r2SCAN+rVV10 predicts that the band of the Si-H stretch of SiH bonded to Ge and two Si (one mode per cell) beside the reacting site before the step SiHCl3(g) → SiHCl2* + Cl* (at two bonded surface atoms (bare Ge and bare Ge)) on otherwise H-saturated Si(110) surface (1.3 nm² surface cell) has a harmonic vibrational frequency of 2130 cm^-1, a fundamental frequency in the Morse oscillator model of 2049 cm^-1 and an ω_harm (D in place of H) of 1532 cm^-1.